Simulation summary

Formula & Symmetry & Functional & Theoretical band gap [eV] \\
\hline
FrWCl7 & P-1 & DFT-r2SCAN & 0.32 \\